First-principles data

gas-phase DEA reaction PbBr2 + e⁻ → PbBr + Br⁻ / ωB97M-V//ωB97X-D3(BJ) (remark: not checked against measurements) / thermochemical threshold energy at 0 K: -0.45 eV
dissociative electron ionisation of an isolated SO2H2 molecule into S(O)H2⁺, atomic oxygen and 2 outgoing electrons / CCSD(T)//ωB97X-D3(BJ) (remark: not checked against measurements) / thermochemical threshold energy at 0 K: 14.41 eV
gas-phase dissociative ionization e⁻ + EtCHO → CH2CH2CHO + H⁺ + 2 e⁻, parent molecule: propanal / CCSD(T)//ωB97X-D3(BJ) / thermochemical threshold energy at 0 K: 17.92 eV
ionizing collision of an electron with a free MgFCl molecule producing MgF + Cl⁺ + 2e / B2GP-PLYP-D3(BJ)//ωB97X-D3(BJ) (remark: not checked against measurements) / thermochemical threshold energy at 0 K: 17.54 eV
the gas-phase dissociative electron attachment e⁻ + GeCl(NMe2)2 → GeCl(NMe2) + NMe2⁻ / ωB97M-V//ωB97X-D3(BJ) (remark: not checked against measurements) / thermochemical threshold energy at 0 K: 0.39 eV
gas-phase dissociative ionization e⁻ + ZnH(iPr) → ZnH + iPr⁺ + 2 e⁻ / CCSD(T)//ωB97X-D3(BJ) (remark: not checked against measurements) / thermochemical threshold energy at 0 K: 10.27 eV
the gas-phase ion-pair formation e⁻ + InFCl2 → InFCl⁺ + Cl⁻ + e⁻ / PBE0-D3(BJ)//ωB97X-D3(BJ) (remark: not checked against measurements) / thermochemical threshold energy at 0 K: 8.58 eV
gas-phase dissociative electron attachment e⁻ + In(allyl)Me → InMe⁻ + allyl / ωB97M-V//ωB97X-D3(BJ) (remark: not checked against measurements) / thermochemical threshold energy at 0 K: 0.42 eV
the gas-phase ion-pair formation e⁻ + ScEtCl2 → ScCl2⁻ + C2H5⁺ + e⁻ / B2GP-PLYP-D3(BJ)//ωB97X-D3(BJ) (remark: not checked against measurements) / thermochemical threshold energy at 0 K: 9.47 eV
the gas-phase dissociative electron attachment e⁻ + Zr(CF3)(OMe)3 → Zr(OMe)3 + CF3⁻ / B2GP-PLYP-D3(BJ)//ωB97X-D3(BJ) (remark: not checked against measurements) / thermochemical threshold energy at 0 K: 1.59 eV
gas-phase ion-pair formation e⁻ + SeCl(NEtMe) → SeCl⁻ + NEtMe⁺ (rearranged) + e⁻ / PBE0-D3(BJ)//ωB97X-D3(BJ) (remark: not checked against measurements) / thermochemical threshold energy at 0 K: 5.20 eV
gas-phase dissociative ionization e⁻ + Nb(NtBu) → Nb + NtBu⁺ (rearranged) + 2 e⁻ / CCSD(T)//ωB97X-D3(BJ) (remark: not checked against measurements; some of this molecule's thresholds have a large triples correction) / thermochemical threshold energy at 0 K: 11.68 eV
gas-phase dissociative ionization e⁻ + GeMe3(OH) → GeMe3 + OH⁺ + 2 e⁻ / ωB97M-V//ωB97X-D3(BJ) (remark: not checked against measurements) / thermochemical threshold energy at 0 K: 17.52 eV
H-loss channel forming Ir(CO)⁻ in DEA to gaseous IrH(CO) / r2SCAN-D4//ωB97X-D3(BJ) (remark: not checked against measurements) / thermochemical threshold energy at 0 K: 1.52 eV
O-loss channel forming POCl⁻ in DEA to gaseous PO2Cl / ωB97M-V//ωB97X-D3(BJ) (remark: not checked against measurements) / thermochemical threshold energy at 0 K: 3.50 eV
the gas-phase dissociative electron attachment e⁻ + SnCl3(NCO) → SnCl3 + NCO⁻ / r2SCAN-D4//ωB97X-D3(BJ) (remark: not checked against measurements) / thermochemical threshold energy at 0 K: -0.06 eV
gas-phase dissociative ionization e⁻ + SnCl4(OMe2) → SnCl4 + Me2O⁺ + 2 e⁻ / r2SCAN-D4//ωB97X-D3(BJ) (remark: not checked against measurements) / thermochemical threshold energy at 0 K: 9.84 eV
dissociative electron ionisation of an isolated ZnBrI molecule into ZnI⁺, atomic bromine and 2 outgoing electrons / PBE0-D3(BJ)//ωB97X-D3(BJ) (remark: not checked against measurements) / thermochemical threshold energy at 0 K: 12.09 eV
the gas-phase dissociative electron attachment e⁻ + Se(iPr) → Se + iPr⁻ / B2GP-PLYP-D3(BJ)//ωB97X-D3(BJ) (remark: not checked against measurements) / thermochemical threshold energy at 0 K: 2.85 eV
gas-phase DEA reaction CBr3I + e⁻ → CBr3 + I⁻ / B2GP-PLYP-D3(BJ)//ωB97X-D3(BJ) (remark: not checked against measurements) / thermochemical threshold energy at 0 K: -1.23 eV
gas-phase DEA reaction FNO + e⁻ → NF + O⁻ / PBE0-D3(BJ)//ωB97X-D3(BJ) (remark: not checked against measurements) / thermochemical threshold energy at 0 K: 4.24 eV
the gas-phase dissociative ionization e⁻ + ZrCpCl3 → ZrCpCl2⁺ + Cl + 2 e⁻ / PBE0-D3(BJ)//ωB97X-D3(BJ) (remark: not checked against measurements) / thermochemical threshold energy at 0 K: 11.55 eV
electron-impact ion-pair formation from gas-phase SiCl(NCO) yielding SiCl⁺ and NCO⁻ / PBE0-D3(BJ)//ωB97X-D3(BJ) (remark: not checked against measurements) / thermochemical threshold energy at 0 K: 8.70 eV
gas-phase ion-pair formation e⁻ + TiCl4(OMe2) → TiCl3(OMe2)⁺ + Cl⁻ + e⁻ / r2SCAN-D4//ωB97X-D3(BJ) (remark: not checked against measurements) / thermochemical threshold energy at 0 K: 6.75 eV
gas-phase dissociative electron attachment e⁻ + SiF2(OMe) → SiF(OMe)⁻ + F / PBE0-D3(BJ)//ωB97X-D3(BJ) (remark: not checked against measurements) / thermochemical threshold energy at 0 K: 4.37 eV
gas-phase dissociative electron attachment e⁻ + iPrNH2 → iPr + NH2⁻, parent molecule: isopropylamine / ωB97M-V//ωB97X-D3(BJ) (remark: not checked against measurements) / thermochemical threshold energy at 0 K: 2.92 eV
ionizing collision of an electron with a free SnS2 molecule producing SnS + S⁺ + 2e / r2SCAN-D4//ωB97X-D3(BJ) (remark: not checked against measurements) / thermochemical threshold energy at 0 K: 12.89 eV
gas-phase dissociative ionization e⁻ + InMe2(CH2tBu) → InMe2⁺ + CH2tBu + 2 e⁻ / PBE0-D3(BJ)//ωB97X-D3(BJ) (remark: not checked against measurements) / thermochemical threshold energy at 0 K: 8.29 eV
EI fragmentation of gaseous N(OH) to N⁺ (N(OH) + e⁻ → N⁺ + OH + 2e⁻) / ωB97M-V//ωB97X-D3(BJ) (remark: not checked against measurements) / thermochemical threshold energy at 0 K: 17.67 eV
gas-phase dissociative ionization e⁻ + PtMe(cod) → Pt(cod)⁺ + CH3 + 2 e⁻, cod: 1,5-cyclooctadiene / B2GP-PLYP-D3(BJ)//ωB97X-D3(BJ) (remark: not checked against measurements) / thermochemical threshold energy at 0 K: 8.64 eV
the gas-phase dissociative ionization e⁻ + GeH3Me → GeH3⁺ + CH3 + 2 e⁻ / CCSD(T)//ωB97X-D3(BJ) (remark: not checked against measurements) / thermochemical threshold energy at 0 K: 11.30 eV
gas-phase dissociative ionization e⁻ + CoCl2(PMe3) → CoCl2 + PMe3⁺ + 2 e⁻ / B2GP-PLYP-D3(BJ)//ωB97X-D3(BJ) (remark: not checked against measurements) / thermochemical threshold energy at 0 K: 9.05 eV